Simulation summary

Task: estimate the r2SCAN meta-GGA result for chalcopyrite AgGaSe2 (I-42d).
Answer: lattice thermal conductivity along a at 300 K by the Boltzmann equation in r2SCAN 0.86 W/(m K), lattice thermal conductivity along b at 300 K by the Boltzmann equation in r2SCAN 0.86 W/(m K), lattice thermal conductivity along c at 300 K by the Boltzmann equation in r2SCAN 0.74 W/(m K), free path beyond which half of the heat is carried at 300 K by the Boltzmann equation in r2SCAN 8.3 nm, mean lattice thermal conductivity with one isotope of each element at 300 K by the Boltzmann equation in r2SCAN 0.83 W/(m K) and share of the heat-carrying phonons' scattering that is by four-phonon collisions at 300 K by the Boltzmann equation in r2SCAN 35.6 %
When it is measured, the thermal conductivity is 1.1 W/(m K) (single crystal, in the basal plane) and the thermal conductivity is 1 W/(m K) (single crystal, along c).

Task: estimate the r2SCAN meta-GGA result for Sr₄ZrO₆ (#167).
Answer: lattice thermal conductivity along a at 300 K by the Boltzmann equation in r2SCAN 2.27 W/(m K), lattice thermal conductivity along b at 300 K by the Boltzmann equation in r2SCAN 2.27 W/(m K), lattice thermal conductivity along c at 300 K by the Boltzmann equation in r2SCAN 3.86 W/(m K), free path beyond which half of the heat is carried at 300 K by the Boltzmann equation in r2SCAN 11.5 nm, mean lattice thermal conductivity with one isotope of each element at 300 K by the Boltzmann equation in r2SCAN 2.81 W/(m K) and share of the heat-carrying phonons' scattering that is by four-phonon collisions at 300 K by the Boltzmann equation in r2SCAN 10.9 %

Q: What does r2SCAN meta-GGA give for Sc₂GaTe (#63) (remark: without scattering by electrons; metallic, and in good metals electrons carry most of the heat; the lattice part leaves out scattering by electrons, so may be too high)?
A: The lattice thermal conductivity along a at 300 K by the Boltzmann equation in r2SCAN is 9.42 W/(m K), the lattice thermal conductivity along b at 300 K by the Boltzmann equation in r2SCAN is 3.02 W/(m K), the lattice thermal conductivity along c at 300 K by the Boltzmann equation in r2SCAN is 9.81 W/(m K), the mean lattice thermal conductivity with one isotope of each element at 300 K by the Boltzmann equation in r2SCAN is 7.58 W/(m K) and the lattice thermal conductivity in its best direction at 300 K by the Boltzmann equation in r2SCAN is 9.81 W/(m K).

Task: estimate the r2SCAN meta-GGA result for MgZrO₃ (#161).
Answer: lattice thermal conductivity along a at 300 K by the Boltzmann equation in r2SCAN 10.27 W/(m K), lattice thermal conductivity along b at 300 K by the Boltzmann equation in r2SCAN 10.27 W/(m K), lattice thermal conductivity along c at 300 K by the Boltzmann equation in r2SCAN 11.26 W/(m K), free path beyond which half of the heat is carried at 300 K by the Boltzmann equation in r2SCAN 50.5 nm, mean lattice thermal conductivity with one isotope of each element at 300 K by the Boltzmann equation in r2SCAN 10.75 W/(m K) and share of the heat-carrying phonons' scattering that is by four-phonon collisions at 300 K by the Boltzmann equation in r2SCAN 3.0 %

Task: estimate the r2SCAN meta-GGA result for BiInO₄ (#14).
Answer: lattice thermal conductivity along a at 300 K by the Boltzmann equation in r2SCAN 13.28 W/(m K), lattice thermal conductivity along b at 300 K by the Boltzmann equation in r2SCAN 12.78 W/(m K), lattice thermal conductivity along c at 300 K by the Boltzmann equation in r2SCAN 15.29 W/(m K), free path beyond which half of the heat is carried at 300 K by the Boltzmann equation in r2SCAN 47.1 nm, mean lattice thermal conductivity with one isotope of each element at 300 K by the Boltzmann equation in r2SCAN 14.21 W/(m K) and share of the heat-carrying phonons' scattering that is by four-phonon collisions at 300 K by the Boltzmann equation in r2SCAN 7.6 %

Task: estimate the r2SCAN+rVV10 result for Cu₂HgSiSe₄ (#121).
Answer: lattice thermal conductivity along a at 300 K by the Boltzmann equation in r2SCAN 1.44 W/(m K), lattice thermal conductivity along b at 300 K by the Boltzmann equation in r2SCAN 1.44 W/(m K), lattice thermal conductivity along c at 300 K by the Boltzmann equation in r2SCAN 1.04 W/(m K), free path beyond which half of the heat is carried at 300 K by the Boltzmann equation in r2SCAN 30.3 nm, mean lattice thermal conductivity with one isotope of each element at 300 K by the Boltzmann equation in r2SCAN 1.31 W/(m K) and share of the heat-carrying phonons' scattering that is by four-phonon collisions at 300 K by the Boltzmann equation in r2SCAN 25.6 %

Q: What does r2SCAN meta-GGA give for NaP2 (C2/m)?
A: The lattice thermal conductivity along a at 300 K by the Boltzmann equation in r2SCAN is 1.40 W/(m K), the lattice thermal conductivity along b at 300 K by the Boltzmann equation in r2SCAN is 6.97 W/(m K), the lattice thermal conductivity along c at 300 K by the Boltzmann equation in r2SCAN is 1.61 W/(m K), the free path beyond which half of the heat is carried at 300 K by the Boltzmann equation in r2SCAN is 7.7 nm, the mean lattice thermal conductivity with one isotope of each element at 300 K by the Boltzmann equation in r2SCAN is 3.35 W/(m K) and the share of the heat-carrying phonons' scattering that is by four-phonon collisions at 300 K by the Boltzmann equation in r2SCAN is 26.5 %.

Q: What does r2SCAN+rVV10 give for Cu2MgSiS4 (Pmn21)?
A: The lattice thermal conductivity along a at 300 K by the Boltzmann equation in r2SCAN is 5.55 W/(m K), the lattice thermal conductivity along b at 300 K by the Boltzmann equation in r2SCAN is 4.22 W/(m K), the lattice thermal conductivity along c at 300 K by the Boltzmann equation in r2SCAN is 5.15 W/(m K), the free path beyond which half of the heat is carried at 300 K by the Boltzmann equation in r2SCAN is 137.3 nm, the mean lattice thermal conductivity with one isotope of each element at 300 K by the Boltzmann equation in r2SCAN is 5.01 W/(m K) and the share of the heat-carrying phonons' scattering that is by four-phonon collisions at 300 K by the Boltzmann equation in r2SCAN is 11.5 %.

Task: estimate the r2SCAN meta-GGA result for rhombohedral BiAlO3 (R3c).
Answer: lattice thermal conductivity along a at 300 K by the Boltzmann equation in r2SCAN 4.66 W/(m K), lattice thermal conductivity along b at 300 K by the Boltzmann equation in r2SCAN 4.66 W/(m K), lattice thermal conductivity along c at 300 K by the Boltzmann equation in r2SCAN 5.09 W/(m K), free path beyond which half of the heat is carried at 300 K by the Boltzmann equation in r2SCAN 43.6 nm, mean lattice thermal conductivity with one isotope of each element at 300 K by the Boltzmann equation in r2SCAN 4.80 W/(m K) and share of the heat-carrying phonons' scattering that is by four-phonon collisions at 300 K by the Boltzmann equation in r2SCAN 13.5 %

Q: What does r2SCAN meta-GGA give for VS (#194) (remark: without scattering by spins)?
A: The lattice thermal conductivity along a at 300 K by the Boltzmann equation in r2SCAN is 16.14 W/(m K), the lattice thermal conductivity along b at 300 K by the Boltzmann equation in r2SCAN is 17.15 W/(m K), the lattice thermal conductivity along c at 300 K by the Boltzmann equation in r2SCAN is 24.19 W/(m K), the mean lattice thermal conductivity with one isotope of each element at 300 K by the Boltzmann equation in r2SCAN is 19.25 W/(m K) and the lattice thermal conductivity in its best direction at 300 K by the Boltzmann equation in r2SCAN is 24.19 W/(m K).

Task: estimate the r2SCAN+rVV10 result for orthorhombic GeS (#62).
Answer: lattice thermal conductivity along a at 300 K by the Boltzmann equation in r2SCAN 1.90 W/(m K), lattice thermal conductivity along b at 300 K by the Boltzmann equation in r2SCAN 11.06 W/(m K), lattice thermal conductivity along c at 300 K by the Boltzmann equation in r2SCAN 4.27 W/(m K), free path beyond which half of the heat is carried at 300 K by the Boltzmann equation in r2SCAN 24.5 nm, mean lattice thermal conductivity with one isotope of each element at 300 K by the Boltzmann equation in r2SCAN 6.05 W/(m K) and share of the heat-carrying phonons' scattering that is by four-phonon collisions at 300 K by the Boltzmann equation in r2SCAN 8.0 %
As measured, it has a thermal conductivity of 2 W/(m K) (single crystal, 298 K, approximate).

Q: What does r2SCAN meta-GGA give for Y₆IrO₁₂ (#148) (remark: without scattering by spins)?
A: The lattice thermal conductivity along a at 300 K by the Boltzmann equation in r2SCAN is 5.03 W/(m K), the lattice thermal conductivity along b at 300 K by the Boltzmann equation in r2SCAN is 5.03 W/(m K), the lattice thermal conductivity along c at 300 K by the Boltzmann equation in r2SCAN is 6.35 W/(m K), the mean lattice thermal conductivity with one isotope of each element at 300 K by the Boltzmann equation in r2SCAN is 5.47 W/(m K) and the lattice thermal conductivity in its best direction at 300 K by the Boltzmann equation in r2SCAN is 6.35 W/(m K).

Q: What does r2SCAN meta-GGA give for Li₂SeO₄ (#148)?
A: The lattice thermal conductivity along a at 300 K by the Boltzmann equation in r2SCAN is 3.51 W/(m K), the lattice thermal conductivity along b at 300 K by the Boltzmann equation in r2SCAN is 3.51 W/(m K), the lattice thermal conductivity along c at 300 K by the Boltzmann equation in r2SCAN is 5.61 W/(m K), the free path beyond which half of the heat is carried at 300 K by the Boltzmann equation in r2SCAN is 45.8 nm, the mean lattice thermal conductivity with one isotope of each element at 300 K by the Boltzmann equation in r2SCAN is 4.24 W/(m K) and the share of the heat-carrying phonons' scattering that is by four-phonon collisions at 300 K by the Boltzmann equation in r2SCAN is 15.5 %.

Q: What does r2SCAN meta-GGA give for MgZnSi₂P₄ (#82)?
A: The lattice thermal conductivity along a at 300 K by the Boltzmann equation in r2SCAN is 19.36 W/(m K), the lattice thermal conductivity along b at 300 K by the Boltzmann equation in r2SCAN is 19.36 W/(m K), the lattice thermal conductivity along c at 300 K by the Boltzmann equation in r2SCAN is 19.50 W/(m K), the free path beyond which half of the heat is carried at 300 K by the Boltzmann equation in r2SCAN is 323.7 nm, the mean lattice thermal conductivity with one isotope of each element at 300 K by the Boltzmann equation in r2SCAN is 20.02 W/(m K) and the share of the heat-carrying phonons' scattering that is by four-phonon collisions at 300 K by the Boltzmann equation in r2SCAN is 5.9 %.

Task: estimate the r2SCAN+rVV10 result for tetradymite Bi₂Te₂S.
Answer: lattice thermal conductivity along a at 300 K by the Boltzmann equation in r2SCAN 2.71 W/(m K), lattice thermal conductivity along b at 300 K by the Boltzmann equation in r2SCAN 2.71 W/(m K), lattice thermal conductivity along c at 300 K by the Boltzmann equation in r2SCAN 0.76 W/(m K), free path beyond which half of the heat is carried at 300 K by the Boltzmann equation in r2SCAN 32.7 nm, mean lattice thermal conductivity with one isotope of each element at 300 K by the Boltzmann equation in r2SCAN 2.07 W/(m K) and share of the heat-carrying phonons' scattering that is by four-phonon collisions at 300 K by the Boltzmann equation in r2SCAN 10.5 %

Task: estimate the r2SCAN meta-GGA result for ordered Cd₀.₅Zn₀.₅S (#115).
Answer: lattice thermal conductivity along a at 300 K by the Boltzmann equation in r2SCAN 14.33 W/(m K), lattice thermal conductivity along b at 300 K by the Boltzmann equation in r2SCAN 14.33 W/(m K), lattice thermal conductivity along c at 300 K by the Boltzmann equation in r2SCAN 13.16 W/(m K), free path beyond which half of the heat is carried at 300 K by the Boltzmann equation in r2SCAN 166.5 nm, mean lattice thermal conductivity with one isotope of each element at 300 K by the Boltzmann equation in r2SCAN 14.85 W/(m K) and share of the heat-carrying phonons' scattering that is by four-phonon collisions at 300 K by the Boltzmann equation in r2SCAN 23.0 %

Task: estimate the r2SCAN+rVV10 result for PbCu₂CdTe₃S (#8) (remark: without scattering by electrons).
Answer: lattice thermal conductivity along a at 300 K by the Boltzmann equation in r2SCAN 3.39 W/(m K), lattice thermal conductivity along b at 300 K by the Boltzmann equation in r2SCAN 3.32 W/(m K), lattice thermal conductivity along c at 300 K by the Boltzmann equation in r2SCAN 2.79 W/(m K), mean lattice thermal conductivity with one isotope of each element at 300 K by the Boltzmann equation in r2SCAN 3.04 W/(m K) and lattice thermal conductivity in its best direction at 300 K by the Boltzmann equation in r2SCAN 3.40 W/(m K)

Task: estimate the r2SCAN meta-GGA result for β-Li3TaO4 (C2/c).
Answer: lattice thermal conductivity along a at 300 K by the Boltzmann equation in r2SCAN 2.85 W/(m K), lattice thermal conductivity along b at 300 K by the Boltzmann equation in r2SCAN 2.85 W/(m K), lattice thermal conductivity along c at 300 K by the Boltzmann equation in r2SCAN 3.04 W/(m K), free path beyond which half of the heat is carried at 300 K by the Boltzmann equation in r2SCAN 27.2 nm, mean lattice thermal conductivity with one isotope of each element at 300 K by the Boltzmann equation in r2SCAN 2.92 W/(m K) and share of the heat-carrying phonons' scattering that is by four-phonon collisions at 300 K by the Boltzmann equation in r2SCAN 8.2 %

Q: What does r2SCAN+rVV10 give for InGa₂Te₃ (#12)?
A: The lattice thermal conductivity along a at 300 K by the Boltzmann equation in r2SCAN is 1.60 W/(m K), the lattice thermal conductivity along b at 300 K by the Boltzmann equation in r2SCAN is 7.65 W/(m K), the lattice thermal conductivity along c at 300 K by the Boltzmann equation in r2SCAN is 1.98 W/(m K), the free path beyond which half of the heat is carried at 300 K by the Boltzmann equation in r2SCAN is 48.7 nm, the mean lattice thermal conductivity with one isotope of each element at 300 K by the Boltzmann equation in r2SCAN is 4.02 W/(m K) and the share of the heat-carrying phonons' scattering that is by four-phonon collisions at 300 K by the Boltzmann equation in r2SCAN is 9.3 %.

Q: What does r2SCAN+rVV10 give for zinc-blende ZnPo?
A: The lattice thermal conductivity along a at 300 K by the Boltzmann equation in r2SCAN is 10.98 W/(m K), the lattice thermal conductivity along b at 300 K by the Boltzmann equation in r2SCAN is 10.98 W/(m K), the lattice thermal conductivity along c at 300 K by the Boltzmann equation in r2SCAN is 10.98 W/(m K), the free path beyond which half of the heat is carried at 300 K by the Boltzmann equation in r2SCAN is 246.0 nm, the mean lattice thermal conductivity with one isotope of each element at 300 K by the Boltzmann equation in r2SCAN is 11.14 W/(m K) and the share of the heat-carrying phonons' scattering that is by four-phonon collisions at 300 K by the Boltzmann equation in r2SCAN is 43.6 %.

Q: What does r2SCAN meta-GGA give for Ag2MgSnS4 (P-42m)?
A: The lattice thermal conductivity along a at 300 K by the Boltzmann equation in r2SCAN is 1.22 W/(m K), the lattice thermal conductivity along b at 300 K by the Boltzmann equation in r2SCAN is 1.22 W/(m K), the lattice thermal conductivity along c at 300 K by the Boltzmann equation in r2SCAN is 0.75 W/(m K), the free path beyond which half of the heat is carried at 300 K by the Boltzmann equation in r2SCAN is 6.7 nm, the mean lattice thermal conductivity with one isotope of each element at 300 K by the Boltzmann equation in r2SCAN is 1.07 W/(m K) and the share of the heat-carrying phonons' scattering that is by four-phonon collisions at 300 K by the Boltzmann equation in r2SCAN is 33.6 %.

Q: What does r2SCAN+rVV10 give for ordered GaAs₀.₇₅P₀.₂₅ (#215)?
A: The lattice thermal conductivity along a at 300 K by the Boltzmann equation in r2SCAN is 39.43 W/(m K), the lattice thermal conductivity along b at 300 K by the Boltzmann equation in r2SCAN is 39.43 W/(m K), the lattice thermal conductivity along c at 300 K by the Boltzmann equation in r2SCAN is 39.43 W/(m K), the free path beyond which half of the heat is carried at 300 K by the Boltzmann equation in r2SCAN is 378.0 nm, the mean lattice thermal conductivity with one isotope of each element at 300 K by the Boltzmann equation in r2SCAN is 40.13 W/(m K) and the share of the heat-carrying phonons' scattering that is by four-phonon collisions at 300 K by the Boltzmann equation in r2SCAN is 9.0 %.

Task: estimate the r2SCAN meta-GGA result for Na₂PdO₂ (#71).
Answer: lattice thermal conductivity along a at 300 K by the Boltzmann equation in r2SCAN 44.97 W/(m K), lattice thermal conductivity along b at 300 K by the Boltzmann equation in r2SCAN 11.18 W/(m K), lattice thermal conductivity along c at 300 K by the Boltzmann equation in r2SCAN 8.65 W/(m K), free path beyond which half of the heat is carried at 300 K by the Boltzmann equation in r2SCAN 47.1 nm, mean lattice thermal conductivity with one isotope of each element at 300 K by the Boltzmann equation in r2SCAN 22.11 W/(m K) and share of the heat-carrying phonons' scattering that is by four-phonon collisions at 300 K by the Boltzmann equation in r2SCAN 12.4 %

Q: What does r2SCAN meta-GGA give for CrN2 (P63/mmc)?
A: The lattice thermal conductivity along a at 300 K by the Boltzmann equation in r2SCAN is 165.84 W/(m K), the lattice thermal conductivity along b at 300 K by the Boltzmann equation in r2SCAN is 165.84 W/(m K), the lattice thermal conductivity along c at 300 K by the Boltzmann equation in r2SCAN is 203.99 W/(m K), the free path beyond which half of the heat is carried at 300 K by the Boltzmann equation in r2SCAN is 141.6 nm, the mean lattice thermal conductivity with one isotope of each element at 300 K by the Boltzmann equation in r2SCAN is 191.32 W/(m K) and the share of the heat-carrying phonons' scattering that is by four-phonon collisions at 300 K by the Boltzmann equation in r2SCAN is 0.8 %.

Task: estimate the r2SCAN meta-GGA result for lead-tin yellow type I (Pb₂SnO₄) (#135).
Answer: lattice thermal conductivity along a at 300 K by the Boltzmann equation in r2SCAN 2.55 W/(m K), lattice thermal conductivity along b at 300 K by the Boltzmann equation in r2SCAN 2.55 W/(m K), lattice thermal conductivity along c at 300 K by the Boltzmann equation in r2SCAN 4.81 W/(m K), free path beyond which half of the heat is carried at 300 K by the Boltzmann equation in r2SCAN 54.4 nm, mean lattice thermal conductivity with one isotope of each element at 300 K by the Boltzmann equation in r2SCAN 3.33 W/(m K) and share of the heat-carrying phonons' scattering that is by four-phonon collisions at 300 K by the Boltzmann equation in r2SCAN 14.0 %

Task: estimate the r2SCAN+rVV10 result for Mg₂CdTeSe₂ (#36).
Answer: lattice thermal conductivity along a at 300 K by the Boltzmann equation in r2SCAN 3.89 W/(m K), lattice thermal conductivity along b at 300 K by the Boltzmann equation in r2SCAN 4.28 W/(m K), lattice thermal conductivity along c at 300 K by the Boltzmann equation in r2SCAN 5.03 W/(m K), free path beyond which half of the heat is carried at 300 K by the Boltzmann equation in r2SCAN 89.6 nm, mean lattice thermal conductivity with one isotope of each element at 300 K by the Boltzmann equation in r2SCAN 4.51 W/(m K) and share of the heat-carrying phonons' scattering that is by four-phonon collisions at 300 K by the Boltzmann equation in r2SCAN 15.0 %

Task: estimate the r2SCAN meta-GGA result for ordered Mg₀.₂₅Zn₀.₇₅Te (#121).
Answer: lattice thermal conductivity along a at 300 K by the Boltzmann equation in r2SCAN 12.70 W/(m K), lattice thermal conductivity along b at 300 K by the Boltzmann equation in r2SCAN 12.70 W/(m K), lattice thermal conductivity along c at 300 K by the Boltzmann equation in r2SCAN 11.96 W/(m K), free path beyond which half of the heat is carried at 300 K by the Boltzmann equation in r2SCAN 403.8 nm, mean lattice thermal conductivity with one isotope of each element at 300 K by the Boltzmann equation in r2SCAN 12.81 W/(m K) and share of the heat-carrying phonons' scattering that is by four-phonon collisions at 300 K by the Boltzmann equation in r2SCAN 19.1 %

Q: What does r2SCAN meta-GGA give for orthorhombic ZnSnN₂ (#33)?
A: The lattice thermal conductivity along a at 300 K by the Boltzmann equation in r2SCAN is 43.50 W/(m K), the lattice thermal conductivity along b at 300 K by the Boltzmann equation in r2SCAN is 43.67 W/(m K), the lattice thermal conductivity along c at 300 K by the Boltzmann equation in r2SCAN is 45.56 W/(m K), the free path beyond which half of the heat is carried at 300 K by the Boltzmann equation in r2SCAN is 255.9 nm, the mean lattice thermal conductivity with one isotope of each element at 300 K by the Boltzmann equation in r2SCAN is 51.69 W/(m K) and the share of the heat-carrying phonons' scattering that is by four-phonon collisions at 300 K by the Boltzmann equation in r2SCAN is 5.7 %.

Q: What does r2SCAN meta-GGA give for MnSc2S4 (Fd-3m) (remark: without scattering by spins)?
A: The lattice thermal conductivity along a at 300 K by the Boltzmann equation in r2SCAN is 8.96 W/(m K), the lattice thermal conductivity along b at 300 K by the Boltzmann equation in r2SCAN is 8.96 W/(m K), the lattice thermal conductivity along c at 300 K by the Boltzmann equation in r2SCAN is 8.96 W/(m K), the mean lattice thermal conductivity with one isotope of each element at 300 K by the Boltzmann equation in r2SCAN is 8.99 W/(m K) and the lattice thermal conductivity in its best direction at 300 K by the Boltzmann equation in r2SCAN is 8.96 W/(m K).

Task: estimate the r2SCAN meta-GGA result for La₂ZrS₅ (#62).
Answer: lattice thermal conductivity along a at 300 K by the Boltzmann equation in r2SCAN 1.70 W/(m K), lattice thermal conductivity along b at 300 K by the Boltzmann equation in r2SCAN 2.68 W/(m K), lattice thermal conductivity along c at 300 K by the Boltzmann equation in r2SCAN 2.24 W/(m K), free path beyond which half of the heat is carried at 300 K by the Boltzmann equation in r2SCAN 32.7 nm, mean lattice thermal conductivity with one isotope of each element at 300 K by the Boltzmann equation in r2SCAN 2.23 W/(m K) and share of the heat-carrying phonons' scattering that is by four-phonon collisions at 300 K by the Boltzmann equation in r2SCAN 8.4 %

Task: estimate the r2SCAN meta-GGA result for Cu₂Al₂TeSe₃ (#5).
Answer: lattice thermal conductivity along a at 300 K by the Boltzmann equation in r2SCAN 6.11 W/(m K), lattice thermal conductivity along b at 300 K by the Boltzmann equation in r2SCAN 5.44 W/(m K), lattice thermal conductivity along c at 300 K by the Boltzmann equation in r2SCAN 5.81 W/(m K), free path beyond which half of the heat is carried at 300 K by the Boltzmann equation in r2SCAN 151.8 nm, mean lattice thermal conductivity with one isotope of each element at 300 K by the Boltzmann equation in r2SCAN 5.80 W/(m K) and share of the heat-carrying phonons' scattering that is by four-phonon collisions at 300 K by the Boltzmann equation in r2SCAN 13.5 %

Task: estimate the r2SCAN meta-GGA result for BiTaO₄ (#2).
Answer: lattice thermal conductivity along a at 300 K by the Boltzmann equation in r2SCAN 2.03 W/(m K), lattice thermal conductivity along b at 300 K by the Boltzmann equation in r2SCAN 1.85 W/(m K), lattice thermal conductivity along c at 300 K by the Boltzmann equation in r2SCAN 2.38 W/(m K), free path beyond which half of the heat is carried at 300 K by the Boltzmann equation in r2SCAN 7.7 nm, mean lattice thermal conductivity with one isotope of each element at 300 K by the Boltzmann equation in r2SCAN 2.07 W/(m K) and share of the heat-carrying phonons' scattering that is by four-phonon collisions at 300 K by the Boltzmann equation in r2SCAN 12.3 %